| Crystal | Space group | Case | Functional | Remark | Surface energy σ [J m-2] |
|---|---|---|---|---|---|
| NaAlSe₂ | I4/mcm | (100) surface plane, 11.3 Å film | HISS | doubtful: it includes the strain energy of another functional's geometry | 0.2 |
| ScPtAl | Pnma | (001) surface, 3.8 Å film | r²SCAN | - | 1.6 |
| calcium nitride (Ca₃N₂) | P-3m1 | (10-11) surface plane, 14.8 Å film | HSE06 | - | 0.7 |
| Mg2ScZn | I4/mmm | (100) surface, 4.5 Å film | MACE-MPA-0 (machine-learned potential) | - | 0.9 |
| Y₂RhAl₄Ge₂ | I4/mmm | (100) surface plane, 6.2 Å film | PBEsol | - | 1.5 |
| Sr3Al2SnGe | Imm2 | (100) surface, 4.3 Å film | r2SCAN+D3(BJ)-ATM | - | 0.9 |
| IrSbP | P2₁/c | (001) surface plane, 8.6 Å film | r²SCAN | - | 1.4 |
| Hf₆CuAs₂ | P-62m | (10-10) surface plane, 6.3 Å film | PBEsol | - | 2.0 |
| Ba₂PtGa | R3m | (11-20) surface plane, 4.5 Å film | PBEsol | - | 0.5 |
| MgZnO2 | Pna21 | (100) surface, 8.5 Å film | r²SCAN | - | 1.3 |
| In4S3Se3 | C2 | (100) surface, 4.9 Å film | HSEsol | doubtful: it includes the strain energy of another functional's geometry | 0.4 |
| Ti₃Ru₄Al | I4/mmm | (100) surface plane, 4.3 Å film | PBEsol | - | 2.7 |
| ScTlGeBr₆ | P312 | (11-20) surface plane, 3.5 Å film | HISS+SOC | doubtful: it includes the strain energy of another functional's geometry | 0.1 |
| IrPt8 | I4/mmm | (001) surface, 5.8 Å film | optPBE-vdW | doubtful: it includes the strain energy of another functional's geometry | 2.0 |
| Eu₂CN₂Cl₂ | C2/m | (010) surface plane, 10.3 Å film | HSE06 | doubtful: it includes the strain energy of another functional's geometry | 0.4 |
| Y₃AuZn₂ | P-3m1 | (10-10) surface plane, 13.0 Å film | r²SCAN | - | 1.3 |
| Cd2HgSe2Te | Cm | (010) surface, 11.0 Å film | r2SCAN+D3(BJ)-ATM | - | 0.4 |
| HfTaCN | R-3m | (11-20) surface plane, 4.8 Å film | HSE06 | doubtful: it includes the strain energy of another functional's geometry | 3.3 |
| Pt2GeSi2 | P21/m | (010) surface, 3.6 Å film | TM | doubtful: it includes the strain energy of another functional's geometry | 1.3 |
| ordered MgSe₀.₅Te₀.₅ | R3m | (11-20) surface plane, 6.6 Å film | r²SCAN | - | 0.4 |
| RuSbP | Pmn2₁ | (100) surface plane, 12.1 Å film | SevenNet-0 (machine-learned potential) | - | 0.7 |
| CsLiCdO₂ | P-1 | (010) surface plane, 16.9 Å film | HSEsol | doubtful: it includes the strain energy of another functional's geometry | 0.6 |
| Ba₂CdSb₂ | Cmc2₁ | (100) surface plane, 9.7 Å film | PBEsol | - | 0.7 |
| YWN₃ | Ama2 | (100) surface plane, 5.6 Å film | r²SCAN | - | 1.6 |
| In₅AlAs₆ | P31m | (10-10) surface plane, 6.4 Å film | LDA | doubtful: it includes the strain energy of another functional's geometry | 0.6 |
| Ba₂PbF₆ | Immm | (100) surface plane, 6.4 Å film | r2SCAN+SOC | doubtful: it includes the strain energy of another functional's geometry | 0.5 |
| In₅Bi | R32 | (10-10) surface plane, 6.6 Å film | LDA | doubtful: it includes the strain energy of another functional's geometry | 0.5 |
| BaMgAg₂In | I-4m2 | (100) surface plane, 9.0 Å film | HSE06 | doubtful: it includes the strain energy of another functional's geometry | 0.6 |
| EuPdP | P6₃/mmc | (11-20) surface plane, 8.2 Å film | PBEsol | - | 1.4 |
| AgIn2Te3I | Cm | (010) surface, 4.4 Å film | AM05 | doubtful: it includes the strain energy of another functional's geometry | 0.2 |
| Sc3TeSe | P21/m | (010) surface, 7.8 Å film | SevenNet-0 (machine-learned potential) | - | 0.8 |
| Ba2CdAsBi | Cmc21 | (100) surface, 9.4 Å film | r²SCAN | - | 0.6 |